{"compound": "In6Te2Se3S", "space_group": "Cm", "system": "(010) in-plane biaxial strain of -4.5%", "method": "MACE-MPA-0+D3(BJ) (machine-learned potential)", "E(ε) − E(0) [meV per atom]": 19.98, "mean in-plane stress σ_∥ (positive = tensile) [GPa]": -2.332}
{"compound": "zinc-blende cadmium(II) selenide", "space_group": "F-43m", "system": "(001) in-plane biaxial strain of -1%", "method": "bond-order (force field)", "E(ε) − E(0) [meV per atom]": 1.201, "mean in-plane stress σ_∥ (positive = tensile) [GPa]": -0.693}
{"compound": "ordered BaHf0.5Zr0.5O3", "space_group": "P4/mmm", "system": "under uniaxial strain of +2.25% in the [001] direction, other dimensions fixed", "method": "GGA-PBEsol", "E(ε) − E(0) [meV per atom]": 6.740, "longitudinal stress in uniaxial tension (+) or compression (−) [GPa]": 6.663}
{"compound": "FeCoPdNi", "space_group": "Pmmm", "system": "-1.5% [010] uniaxial strain", "method": "EAM (force field)", "E(ε) − E(0) [meV per atom]": 0.601, "longitudinal stress in uniaxial tension (+) or compression (−) [GPa]": -0.979}
{"compound": "fcc yttrium(III) hydride", "system": "(001) in-plane biaxial strain of +1.2%", "method": "PET-OMat-S (machine-learned potential)", "E(ε) − E(0) [meV per atom]": 0.451, "mean in-plane stress σ_∥ (positive = tensile) [GPa]": 0.703}
{"compound": "AgIn2Sn2", "space_group": "I4/mmm", "system": "+2% uniaxial strain along [110], other dimensions held", "method": "GGA-PBEsol", "remark": "doubtful", "E(ε) − E(0) [meV per atom]": 2.251}
{"compound": "beta-silicon(IV) bromide", "system": "-1.5% [001] uniaxial strain", "method": "rev-vdW-DF2", "E(ε) − E(0) [meV per atom]": 0.472, "longitudinal stress in uniaxial tension (+) or compression (−) [GPa]": -0.190}
{"compound": "α-Ta5Si3", "space_group": "I4/mcm", "system": "-3% biaxial strain in the (110) plane", "method": "PET-OMAD-S (machine-learned potential)", "E(ε) − E(0) [meV per atom]": 38.67, "mean in-plane stress σ_∥ (positive = tensile) [GPa]": -14.00}
{"compound": "BiVC2", "space_group": "P63mc", "system": "-2.4% biaxial strain in the (0001) plane", "method": "SevenNet-0+D3(BJ) (machine-learned potential)", "remark": "doubtful: it relaxed to a cell whose proportions differ from the given one's by over 8%", "E(ε) − E(0) [meV per atom]": 8.607, "mean in-plane stress σ_∥ (positive = tensile) [GPa]": -4.125}
{"compound": "ZnSe (zinc monoselenide)", "space_group": "P4/nmm", "system": "(001) in-plane biaxial strain of -3%", "method": "r2SCAN+D3(BJ)", "E(ε) − E(0) [meV per atom]": 10.57, "mean in-plane stress σ_∥ (positive = tensile) [GPa]": -2.653}
{"compound": "ordered K0.5Na0.5ZnF3", "space_group": "Fm-3m", "system": "+1.5% [001] uniaxial strain", "method": "PW91", "E(ε) − E(0) [meV per atom]": 1.193, "longitudinal stress in uniaxial tension (+) or compression (−) [GPa]": 1.759}
{"compound": "Ti2SO", "space_group": "Imm2", "system": "under uniaxial strain of +2% in the [100] direction, other dimensions fixed", "method": "MACE-MPA-0 (machine-learned potential)", "E(ε) − E(0) [meV per atom]": 4.072, "longitudinal stress in uniaxial tension (+) or compression (−) [GPa]": 4.743}
{"compound": "ordered Hg0.5Zn0.5Te", "space_group": "P-4m2", "system": "(110) in-plane biaxial strain of -1.5%", "method": "Stillinger-Weber (force field)", "E(ε) − E(0) [meV per atom]": 2.416, "mean in-plane stress σ_∥ (positive = tensile) [GPa]": -0.843}
{"compound": "BiSbS3", "system": "atomically thin sheet, uniaxial ΔL/L_0 = +1.5% along the in-plane direction orthogonal to a shortest lattice vector", "method": "r²SCAN", "E(ε) − E(0) [meV per atom]": 1.311, "uniaxial membrane stress (negative in compression) [N/m]": 1.076}
{"compound": "Y2O2Te", "space_group": "I4/mmm", "system": "+2% biaxial strain in the (001) plane", "method": "CHGNet 0.3.0+D3(BJ) (machine-learned potential)", "E(ε) − E(0) [meV per atom]": 7.481, "mean in-plane stress σ_∥ (positive = tensile) [GPa]": 3.129}
{"compound": "Li4TiCO6", "space_group": "C2", "system": "(001) in-plane biaxial strain of -2%", "method": "MACE-MPA-0 (machine-learned potential)", "E(ε) − E(0) [meV per atom]": 3.258, "mean in-plane stress σ_∥ (positive = tensile) [GPa]": -2.557}
{"compound": "HfZrS2Se2", "system": "sheet, +2% biaxial strain in its plane", "method": "GGA-PBE", "E(ε) − E(0) [meV per atom]": 8.436, "average in-plane stress σ_2D (+ tensile, − compressive) [N/m]": 1.618}
{"compound": "alpha-CsSnI3", "space_group": "Pm-3m", "system": "+0.8% uniaxial strain along [001]", "method": "r2SCAN+SOC", "E(ε) − E(0) [meV per atom]": 0.380, "longitudinal stress in uniaxial tension (+) or compression (−) [GPa]": 0.307}
{"compound": "brookite titanium(IV) oxide", "space_group": "Pbca", "system": "+1.6% (010) biaxial strain, out-of-plane dimension fixed", "method": "Buckingham (force field)", "E(ε) − E(0) [meV per atom]": 6.926, "mean in-plane stress σ_∥ (positive = tensile) [GPa]": 6.356}
{"compound": "CdPbSSe", "space_group": "R3m", "system": "(0001) in-plane biaxial strain of +0.8%", "method": "GGA-PBE", "E(ε) − E(0) [meV per atom]": 0.800, "mean in-plane stress σ_∥ (positive = tensile) [GPa]": 0.674}
{"compound": "NaBiTi2O6 (NBT)", "space_group": "P4mm", "system": "(001) in-plane biaxial strain of +0.5%", "method": "PW91", "E(ε) − E(0) [meV per atom]": 0.197, "mean in-plane stress σ_∥ (positive = tensile) [GPa]": 0.445}
{"compound": "InAl2GaPAs3", "space_group": "Pm", "system": "+1.5% biaxial strain in the (001) plane, other dimensions held", "method": "GGA-PBEsol", "E(ε) − E(0) [meV per atom]": 4.698}
{"compound": "Ag2CeAs2", "space_group": "P-3m1", "system": "(10-10) in-plane biaxial strain of -1%", "method": "GGA-PBE", "E(ε) − E(0) [meV per atom]": 2.018, "mean in-plane stress σ_∥ (positive = tensile) [GPa]": -1.350}
{"compound": "Mg2H2O3", "system": "atomically thin sheet, in-plane strain: +0.75%, biaxial", "method": "GGA-PBE", "E(ε) − E(0) [meV per atom]": 0.704, "average in-plane stress σ_2D (+ tensile, − compressive) [N/m]": 1.314}
{"compound": "AgCuAl2", "space_group": "P-6m2", "system": "(0001) in-plane biaxial strain of -0.5%", "method": "EAM (force field)", "remark": "doubtful: it relaxed to a cell whose proportions differ from the given one's by over 8%", "E(ε) − E(0) [meV per atom]": 0.476, "mean in-plane stress σ_∥ (positive = tensile) [GPa]": -0.987}
{"compound": "NaFeO2 (sodium ferrite)", "space_group": "C2/m", "system": "(001) in-plane biaxial strain of +0.75%", "method": "PET-OMat-S (machine-learned potential)", "E(ε) − E(0) [meV per atom]": 1.191, "mean in-plane stress σ_∥ (positive = tensile) [GPa]": 2.272}
{"compound": "Ba2YCu3O8", "space_group": "P4/mmm", "system": "(001) in-plane biaxial strain of -1%", "method": "PET-OMat-S (machine-learned potential)", "E(ε) − E(0) [meV per atom]": 2.383, "mean in-plane stress σ_∥ (positive = tensile) [GPa]": -3.042}
{"compound": "KScO2", "space_group": "R-3m", "system": "under uniaxial strain of +3% in the [1-100] direction, other dimensions fixed", "method": "DFT-LDA", "E(ε) − E(0) [meV per atom]": 8.686, "longitudinal stress in uniaxial tension (+) or compression (−) [GPa]": 6.937}
{"compound": "Ba2TiSnO6", "space_group": "P4/mmm", "system": "-2.4% uniaxial strain along [001]", "method": "GGA-PBE", "E(ε) − E(0) [meV per atom]": 5.958, "longitudinal stress in uniaxial tension (+) or compression (−) [GPa]": -5.763}
{"compound": "ordered Sn0.25Ge0.75", "space_group": "P-3m1", "system": "(0001) in-plane biaxial strain of +4.5%", "method": "GFN1-xTB (tight binding)", "E(ε) − E(0) [meV per atom]": 33.21, "mean in-plane stress σ_∥ (positive = tensile) [GPa]": 4.304}
{"compound": "In2GaN3", "space_group": "Pm", "system": "+1.2% [010] uniaxial strain", "method": "GGA-PBEsol", "E(ε) − E(0) [meV per atom]": 1.030, "longitudinal stress in uniaxial tension (+) or compression (−) [GPa]": 2.003}
{"compound": "MgZn2Te3", "space_group": "P-4m2", "system": "[100]–[001] shear strain: +4.5%", "method": "PET-MAD-S 1.6 (machine-learned potential)", "E(ε) − E(0) [meV per atom]": 4.882, "shearing stress [GPa]": 1.135}